First-principles data

Within r²SCAN+rVV10, Rb2K2OCl2 (space group I4/mmm) is found to have a mean Bader charge (Rb) of 0.82 e, a mean Bader charge (K) of 0.80 e, a mean Bader charge (O) of -1.51 e and a mean Bader charge (Cl) of -0.87 e.
Within r²SCAN+U, KV2O4(SeO3) (space group Pnma) is found to have an energy above hull of 0.0 meV/atom and a density of 3.22 g/cm³.